Simulation summary

With r2SCAN, we obtain for KNaCa2Re2O10 (P4/nmm) a density of 4.04 g cm⁻³ and a cohesive energy per atom of 5.42 eV/atom.

With r2SCAN, we obtain for KGaAl2Te4 (C2/c) a formation energy from the elements of -0.65 eV/atom.

Calculations on Ru3PdGe4 (R3) with a learned potential, on a structure that the potential relaxed and DFT didn't yield an equilibrium volume V0 from ML force field relaxation only (no DFT relaxation) of 14.23 Å3/atom, a formation energy from a machine-learning potential on its own relaxed structure without DFT relaxation of -0.317 eV/atom and a ΔE_MLIP vs. competing phases (MLIP-relaxed, not DFT-relaxed) of 88 meV atom⁻¹.

With r2SCAN+U, we obtain for Cu3Ta7O19 (P6_3/m) a density of 8.60 g cm⁻³ and an energy relative to competing phases of 9 meV atom⁻¹.

With a fit to the RPA's screening (on r2SCAN's bands), we obtain for Ba4Hf4O11(O2) (Immm) an inverse screening radius of 1.43 Å⁻¹.

With r2SCAN+D4, we obtain for Pr7O8Te2 (R-3m) a density of 6.95 g cm⁻³, an energy relative to competing phases of 93 meV atom⁻¹ and a density of states at the Fermi energy of 0.12 per eV per atom.

Calculations on Ca2Ag3AuZr2O8 (P2) with r2SCAN yield a density of 6.11 g cm⁻³ and a cohesive energy per atom of 5.44 eV/atom.

With r2SCAN+rVV10, we obtain for a (10-14) slab of LaCu3S3 (R-3c) a VBM depth below vacuum of 4.63 eV.

With r2SCAN+U, we obtain for a (1 1 0) slab of triclinic nickel metavanadate a surface formation energy of 0.56 J m-2.

With HSE06, we obtain for Mg2InTaO6 (R3) a theoretical smallest direct gap of 5.64 eV.

With r2SCAN+U, we obtain for Cs3VMo2(SO4)6 (P-3) a volume per atom of 15.8 Å3/atom.

With r2SCAN, we obtain for Ca11ZrC24 (P-1) a density of 2.44 g cm⁻³, an energy relative to competing phases of 138 meV atom⁻¹ and a cohesive energy per atom of 6.00 eV/atom.

With r2SCAN+rVV10, we obtain for Ca3Sn2As2Se2 (R-3m) a rigidity modulus of 29 GPa and a tensile modulus of 71 GPa.

Calculations on a (0 0 1) slab of NaBaAgSiO4 (P-42_1m) (slab: large) with the study of adsorption in HSE06+D4 (starting from r2SCAN's structures) yield an E_ads of CO (HSE06+D4) of -0.95 eV.

Calculations on a (1 0 0) slab of manganochromite (manganese chromite) with r2SCAN yield a DFT-r2SCAN H2O adsorption energy of -0.89 eV.

With r2SCAN, we obtain for v_Pt^{0} in Co2Pt3 (I4/mmm) (in the platinum-rich limit) a defect formation energy of 1.66 eV.